First-principles data

## Ca4MgGa3 (space group P4/mmm), Al substituting for Ga (site 1 of 3), 1 in 12
LDA results
remark: doubtful: it includes the strain energy of another functional's geometry
energy of substitution: 0.5 eV

## NaAgTl$_2$F$_6$ (space group R3, rhombohedral), $\mathrm{O_{F}}$ (2-fold site), 1 in every 18 substituted
SevenNet-l3i5+D3(BJ) (machine-learned potential) results
energy of substitution: 2.5 eV

## TiTa$_5$Al$_2$C$_4$ (space group P-3m1, trigonal), $\mathrm{Zr_{Ta}}$ (site 2 of 3), 1 in every 20 substituted
r2SCAN+SOC results
remark: doubtful: it includes the strain energy of another functional's geometry
energy of substitution: -0.3 eV

## CaV$_2$O$_5$ (space group P2$_1$/m, monoclinic), $\mathrm{Se_{O}}$ (next to 3 V), 1 in every 20 substituted
r²SCAN results
energy of substitution: 5.0 eV

## MgHf$_2$C (space group R-3m, rhombohedral), $\mathrm{Si_{C}}$, 1 in every 13 substituted
LDA results
remark: doubtful: it includes the strain energy of another functional's geometry
energy of substitution: 2.7 eV

## SrSn$_2$Te$_3$ (space group Pmc2$_1$, orthorhombic), $\mathrm{Bi_{Sn}}$ (6-fold site), 1 in every 8 substituted
r²SCAN results
energy of substitution: 0.8 eV

## Sc$_4$AsTe$_3$ (space group Cmmm, orthorhombic), $\mathrm{P_{As}}$, 1 in every 4 substituted
LDA results
remark: doubtful: it includes the strain energy of another functional's geometry
energy of substitution: -0.4 eV

## ZrPt$_2$Ag (space group I4/mmm, tetragonal), $\mathrm{Ir_{Pt}}$, 1 in every 16 substituted
PET-OMAD-S (machine-learned potential) results
energy of substitution: 0.7 eV

## Ta4AuSiC2 (space group P-6m2), Cu substituting for Au, 1 in 4
MACE-MPA-0 (machine-learned potential) results
energy of substitution: 0.7 eV

## Al$_2$S$_2$ClBr (space group Cm, monoclinic), $\mathrm{N_{S}}$ (site 2 of 2), 1 in every 12 substituted
r2SCAN+rVV10 results
energy of substitution: 2.3 eV

## Cu3AsSe4 (space group I-42m), S substituting for Se, 1 in 16
PBEsol results
energy of substitution: -0.2 eV

## YPdAs (space group P31m, trigonal), $\mathrm{Mg_{As}}$ (next to 3 Pd and 6 Y), 1 in every 9 substituted
HSE06 results
remark: doubtful: it includes the strain energy of another functional's geometry
energy of substitution: 4.5 eV

## CdHgZn$_2$Se$_4$ (space group P1, triclinic), $\mathrm{Cu_{Zn}}$ (site 2 of 2), 1 in every 8 substituted
r²SCAN results
energy of substitution: 1.7 eV

## Sc$_8$CAs$_3$S$_3$ (space group R-3m, rhombohedral), $\mathrm{Si_{As}}$, 1 in every 6 substituted
HSE06 results
remark: doubtful: it includes the strain energy of another functional's geometry
energy of substitution: 1.7 eV

## Hf$_4$S$_2$Se$_5$Te (space group Pm, monoclinic), $\mathrm{As_{Se}}$ (site 4 of 5), 1 in every 20 substituted
r²SCAN results
remark: doubtful: it includes the strain energy of another functional's geometry
energy of substitution: 2.3 eV

## BaSb$_3$ (space group C2/m, monoclinic), $\mathrm{Si_{Sb}}$ (3-fold site), 1 in every 24 substituted
optB88-vdW results
remark: doubtful: it includes the strain energy of another functional's geometry
energy of substitution: 0.6 eV

## TiCo$_2$Ni$_3$Al$_4$ (space group P4mm, tetragonal), $\mathrm{Pb_{Al}}$ (site 3 of 4), 1 in every 16 substituted
TM results
remark: doubtful: it includes the strain energy of another functional's geometry
energy of substitution: 2.9 eV

## Sc2S3, F substituting for S (3-fold site) in a sheet, 1 in 21
PBEsol results
energy of substitution: -2.2 eV

## fct CoPt, $\mathrm{Ag_{Co}}$, 1 in every 16 substituted
PET-OMat-S (machine-learned potential) results
energy of substitution: 0.7 eV

## CsMg$_2$Zn$_2$As$_3$ (space group Pmmm, orthorhombic), $\mathrm{Li_{Zn}}$, 1 in every 8 substituted
PBEsol results
energy of substitution: -0.2 eV

## MgAl$_2$O$_4$ spinel, $\mathrm{Ge_{Al}}$, 1 in every 16 substituted
MACE-MPA-0 (machine-learned potential) results
energy of substitution: 4.8 eV

## Ta$_2$CrRu (space group Fm-3m, cubic), $\mathrm{Mn_{Ru}}$, 1 in every 8 substituted
PBEsol results
energy of substitution: 0.3 eV

## tetragonal WO3 (space group P4/ncc), In substituting for W, 1 in 8
optPBE-vdW results
energy of substitution: 8.9 eV

## La2PbI2 (space group P-3m1), Y substituting for La, 1 in 14
rVV10 results
energy of substitution: 0.3 eV